First-principles data

We ran r2SCAN meta-GGA on IrScRa$_2$O$_6$ (space group Fm$\bar{3}$m) and found that its maximum oxygen nuclear quadrupole resonance (NQR) frequency is 1.62 MHz.
When BaAc2Mn2O7 (space group I4/mmm) is calculated with HSE06 hybrid DFT, the size of the largest magnetic moment inside any manganese atomic sphere is 3.54 Bohr magnetons.